{"compound": "monoclinic SrSbS₂I", "space_group": "P2₁/m", "system": "(110) face, 4.2 Å thick film", "method": "HISS", "calculated band gap [eV]": 3.37}